First-principles data

| formula | symmetry | functional | volume per atom [Å³ per atom] |
|---|---|---|---|
| Sr2AuP | R3m | r²SCAN | 31.9 |